DFT results

| Crystal | Symmetry | Method | Remark | Result |
|---|---|---|---|---|
| Cu9Al2In | Immm, orthorhombic | vdW-DF3-opt2 | doubtful: it includes the strain energy of another functional's geometry | heat of formation -0.09 eV per atom |
| CoPdSb2 | P-3m1, trigonal | rev-vdW-DF2 | - | DOS within ~0.2 eV of EF 0.628 states/eV per atom; mean Fermi speed 4.927 10⁵ m/s |